Computed values

r2SCAN+rVV10 predicts that orthorhombic AgCeEuSeTe2 (Cmcm, #63) has an unsigned on-site spin magnetic moment (Ce, w/ SOC) of 1.00 Bohr magnetons, an unsigned on-site spin magnetic moment (Eu, w/ SOC) of 6.83 Bohr magnetons and a total spin magnetization with SOC of 7.97 μB per formula unit.

r2SCAN+rVV10 predicts that triclinic C12H24N10O8Zn (P-1, #2) has a me* of 7.80 m_0.

DFT-r2SCAN gives rhombohedral Fe3S8 (R-3, #148) a shear modulus of 89.5 GPa, an elastic modulus of 210 GPa, a lateral contraction ratio ν of 0.17, a density ρ of 4.26 g/cm^3, a hydrostatic bulk modulus of 107 GPa and a universal anisotropy of 0.27.

DFT-r2SCAN predicts that Y2PtSn4 (Amm2) has a density of states at the Fermi level of 0.29 per eV per atom.